MoO3 (Pcca) / DFT (r2SCAN) / formation energy -2.06 eV/atom [lab value: MoO3 (Pnma): formation enthalpy = -180 kcal/mol]
GdSc15O24 (No. 6) / DFT (r2SCAN) / formation energy -3.75 eV/atom
RbCd2AlTe4 (No. 121) / r2SCAN+rVV10 / formation energy -0.64 eV/atom
silicon diselenide (No. 13) / r2SCAN+rVV10 / formation energy -0.49 eV/atom [lab value: SiSe2 (phase not stated): formation enthalpy = -177.6 kJ/mol (single crystal, 298.15 K, fluorine combustion calorimetry)]